Calculated properties

Al(CH₃)₂Cl adsorbed on the Mo(111) surface / detailed balance with unit sticking on optB88-vdW//rev-vdW-DF2 (remark: the same calculation in rev-vdW-DF2 missed its lab check on binding energies) / log10(k_d/s⁻¹) for desorption at 200 °C: -14.4 / log10(k_d/s⁻¹) for desorption at 300 °C: -8.6 / log10(k_d/s⁻¹) for desorption at 400 °C: -4.7